DFT-HSE06 run on Ba2CuO4Sc (space group #123) finished: computed band gap = 3.5 eV
DFT-r2SCAN run on FeSe2Tl (space group #119) finished: computed band gap = 0.5 eV; vs experimental value: FeSe2Tl (C2/m): band gap 0.68 eV (electrical conductivity vs temperature)
DFT-HSE06 run on OsTeS (space group Pmn21) finished: computed band gap = 1.4 eV
DFT-HSE06 run on AgFe2GaTe4 (space group #121) finished: computed band gap = 1.9 eV
DD-r²SCANH with spin-orbit coupling run on Cs2Pb2O3 (space group R3m) finished: computed band gap = 4.7 eV
DFT-HSE06 run on CrNiO4 (space group #63) finished: computed band gap = 3.0 eV
DFT-HSE06 run on FGaO (space group #33) finished: computed band gap = 4.7 eV
r²SCAN+rVV10 run on Ba2Sb (space group #139) finished: computed band gap = 0.0 eV